When La0.9Zn0.1O1.45 deposited on Ga2AsP is calculated with r2SCAN (remark: a learned potential made the glass; this method failed its lab check), the density of the dielectric is 6.048 g/cm3 and the optical dielectric constant of the insulator is 4.173.